## a free-standing (110) film of 10 cation layers cut from zinc blende (F-43m) ZnO, indexed on a 4.5 × 4.5 × 4.5 Å cell, 2×2 cell, with 3 H2O taken up on each face per 58 Å² cell
r2SCAN on r2SCAN+rVV10 geometries results
remark: not checked against measurements
energy relative to bulk wurtzite (P63mc) and isolated H₂O at 0 K: 32.3 meV per cation
ΔE_parent−wz with bulk wurtzite (P63mc) as reference: 17.6 meV per cation